Computed values

| Compound | Method | Remark | Result |
|---|---|---|---|
| reaction Ru(C2H5)Cp(CO)2* + O* → Ru(CH3CH)Cp(CO)2* + OH* on Ru(0001) | harmonic transition-state theory on r2SCAN+rVV10//rev-vdW-DF2 | the same calculation in rev-vdW-DF2 missed its lab check on barriers | log₁₀(k1/s⁻¹), forward step, per site with θ = 1 for each adsorbed reactant, T = 200 °C 0.0; log₁₀(k1/s⁻¹), forward step, per site with θ = 1 for each adsorbed reactant, T = 300 °C 2.3; log₁₀(k1/s⁻¹), forward step, per site with θ = 1 for each adsorbed reactant, T = 400 °C 3.9; log10 of the reverse rate coefficient in s⁻¹ per surface site at 300 °C, for unit coverages of the reacting species 1.4 |
| loss of one H atom from adsorbed SiHF2 to the surface, forming SiF2* and H*, on Si-terminated TaSi2(10-12) | harmonic transition-state theory on rev-vdW-DF2 | this method missed its lab check on barriers | 200 °C forward rate constant, log10(k/s⁻¹) 10.2; 300 °C forward rate constant, log10(k/s⁻¹) 10.8; 400 °C forward rate constant, log10(k/s⁻¹) 11.1; log10 of the reverse rate coefficient in s⁻¹ per surface site at 300 °C, for unit coverages of the reacting species 9.4 |